{"compound": "Co₃MoW₂", "space_group": "Pmm2", "system": "(110) surface, 4.3 Å thick film", "method": "HSE06", "electron work function [eV]": 4.72}